rev-vdW-DF2//r2SCAN+rVV10 gives the etch step (*Si)2(*SiCl)Si• + SF6(g) → (*Si)2(*SiCl)SiF + SF5(g) (the dangling bond taking F from SF6) on Cl-Si(100) surface (2×1, 1 Cl on each dimer atom) (1.18 nm² cell) (remark: not checked against measurements) an adsorption energy E_ads before reaction (negative = exothermic) of -0.22 eV, an E_rxn (non-interacting products minus non-interacting reactants) of -1.58 eV, a reaction energy from separated reactants to adsorbed products of -1.86 eV and an energy required to desorb the volatile reaction product of 0.27 eV.

HSE06-D3(BJ)//r2SCAN+rVV10 with a CCSD(T) cluster correction predicts that the etch step (*O)SiF3 + CHF3(g) → *OCHF2 + SiF4(g) (CHF3 breaking the last Si-O back bond; once the site has reacted with 1 HF) on amorphous SiO2 with an areal fluorine density of 4.1 atoms/nm² (at the Si that starts bonded to F at 1.56, F at 1.57, F at 1.57 and O at 1.61 Å, whose 1.61 Å bond breaks, 1.45 nm² cell) (remark: not checked against measurements; one patch of a glass that a learned potential made; one site of one small amorphous model; the surface is metastable, as it has a lower form) has an adsorption energy E_ads before reaction (negative = exothermic) of -0.17 eV, an E_rxn (non-interacting products minus non-interacting reactants) of -0.03 eV, a reaction energy from separated reactants to adsorbed products of -0.24 eV and an energy required to desorb the volatile reaction product of 0.21 eV.